r2SCAN run on TiWMo4Cr2C8 (Fmm2, #42) (remark: doubtful: it includes the strain energy of another functional's geometry) finished: energy relative to the composition-weighted average of WMo2CrC4 and TiMo2CrC4 in their Pmm2 forms = 7.404 meV/atom